{"compound": "(100) titanium monosilicide surface", "space_group": "Cmmm", "system": "thickness t = 5.4 Å", "method": "rVV10", "vacuum work function [eV]": 4.13}
{"compound": "(11-20) Ni3Cu surface", "space_group": "R-3m", "system": "thickness t = 3.7 Å", "method": "HSE06 hybrid DFT", "remark": "doubtful", "vacuum work function [eV]": 4.20}
{"compound": "(110) ScPd5Zn4 surface", "space_group": "P4/mmm", "system": "thickness t = 9.0 Å", "method": "SOGGA", "vacuum work function [eV]": 4.42}
{"compound": "(101) MoSi2-type Au2Al surface", "system": "thickness t = 9.3 Å", "method": "HISS", "vacuum work function [eV]": 4.62}